DFT results

## KZnAlAs2 (P3m1)
r2SCAN+rVV10 results
E_f: -0.61 eV per atom

## Ti2O3 (Pbca)
r2SCAN+U results
remark: the magnetic order is undecided
total magnetic moment per atom: 0.00 Bohr magnetons per atom

## Li3UF6 (Cmcm), compare: mixture
DFT-PBEsol results
band gap calculated with the PBEsol functional: 0.21 eV

## Sr3BiF4 (P4/mmm), (100) surface
DFT-r2SCAN results
specific surface energy: 0.68 J/m2

## Li2CaGe2Te4 (R-3m)
r2SCAN+rVV10 results
bulk modulus B: 42 GPa

## Sc4FeRu4Rh (P4/m)
DFT-r2SCAN results
largest atomic magnetic moment: 3.23 μ_B
J_s: 0.00 T
magnitude of the spin polarisation of the Fermi-level density of states: 0.00 %
energy of the lowest non-ferromagnetic order relative to the ferromagnetic state: -57 meV per magnetic atom

## Fe2WO6 (P4_2/mnm)
r2SCAN+U results
E_f: -1.91 eV per atom

## GaSiCN (P3m1), temperature: 300
DFT-r2SCAN results
LTC in the direction of easiest heat flow at 300 K from the phonon Boltzmann equation at the r2SCAN level: 221.02 W m-1 K-1
average lattice thermal conductivity κ_L at 300 K without isotope scattering (Boltzmann transport equation, r2SCAN): 223.35 W m-1 K-1
τ_4ph⁻¹/τ_tot⁻¹ for heat-carrying modes (r2SCAN-BTE, T = 300 K): 2.3 %
κ-weighted median phonon MFP (r2SCAN, BTE, 300 K): 882.7 nm
lattice contribution to the thermal conductivity along a at 300 K (Boltzmann transport, r2SCAN functional): 221.02 W m-1 K-1
BTE-calculated b-direction phonon thermal conductivity κ_ph at 300 K in r2SCAN: 221.02 W m-1 K-1

## Ti3Cu (Pm-3n)
DFT-PBEsol results
E_f: -0.07 eV per atom

## RbK3Hg4Sb4Te10Se2 (Pm)
r2SCANh results
average volume per atom: 38.0 Å^3/atom

## LiTbMgWN4 (Pc)
DFT-r2SCAN results
average volume per atom: 13.9 Å^3/atom

## Sc2Hf3GaSb3 (P63/mcm)
r2SCAN+rVV10 results
E_f: -0.75 eV per atom